crystal  space group  system  functional  remark  result
ordered Mg₀.₅Zn₀.₅Br₂  Cmcm, No. 63  (111) face  r2SCAN  -  E_surf 0.1 J m⁻²
CdGeS₂  R-3m, No. 166  -  HSE06+D3  -  calculated minimum direct energy gap 1.90 eV; calculated density 5.36 g/cm³; ΔE vs. competing phases 102 meV per atom
ordered In₀.₂₅Al₀.₇₅P  Pmn2₁, No. 31  (100) face  r2SCAN  -  E_surf 0.9 J m⁻²
LaIn₁₄As  P4/mmm, No. 123  -  r2SCAN+rVV10  -  intermediate-to-maximum principal plasma frequency ratio 1; flat-surface absorptance averaged over the solar spectrum 12 %; visible light transmission (VLT) at 10 nm film thickness 16 %; plasmonic figure of merit −ε′/ε″ at 532 nm 2.49; spectral reflectance at 532 nm 87 %; reflectance contrast between polarisations at 532 nm 1 points
Ti₂MnNi₃Sb₃  C2, No. 5  -  r2SCAN  the magnetic order is undecided  magnetic moment 0.5 μB per atom
SbAs  Pnma  temperature: 300, bands: hse06, carriers: electrons, doping: 19  strained cells' levels (r2SCAN, without spin-orbit coupling)  -  deformation potential Ξ of the conduction band 5.4 eV
BaZnBr₄  Pnna, No. 52  -  HSE06  -  calculated Eg 5.1 eV
WFe₂B₂  P4/mbm, No. 127  -  r2SCAN  -  shear modulus 167 GPa; elastic modulus (E) 413 GPa
Na2SnGeI3Br3  R3  (11-20) surface  r2SCAN+rVV10  -  E_surf 0.2 J m⁻²
MgNi₃Ge₂  P6mm, No. 183  -  r2SCAN  -  formation energy from the elements -0.3 eV/atom
(NH4)2K10NaZn6RhF28  P1  -  HSE06  -  calculated Eg 4.5 eV
CaY4ReIr2AlH24  R3m  -  r2SCAN  without LO-TO splitting  highest optical phonon frequency at Γ 2107 cm-1
La₂Pd₁₁Ga₃Th₄O₁₀  Cmcm, No. 63  gap: HSE06  Meep, on r2SCAN  -  mask ΔBF between two pitches 10.4 nm; image contrast of the mask's dense lines 100 %
Sr₃Ge₂N₂  P2₁/m, No. 11  -  r2SCAN+rVV10  -  formation energy from the elements -0.9 eV/atom
RbB₄N₄  P-3m1, No. 164  -  r2SCAN+rVV10  -  magnetic moment 0.0 μB per atom
Sr₂AgInAsPH₂  Pmna, No. 53  -  r2SCAN  -  calculated density 5.22 g/cm³; ΔE vs. competing phases 37 meV per atom